Calculated properties

Task: estimate the PBEsol result for In7AlP4As4 (space group Pm, no. 6).
Answer: bulk modulus K 63 GPa